Computed values

MoO3 on HgI2; HSE06 with r2SCAN's spin-orbit shift (remark: unreliable, as it has next to no gap); computed lower sheet's gap 2.56 eV; computed upper sheet's gap 3.04 eV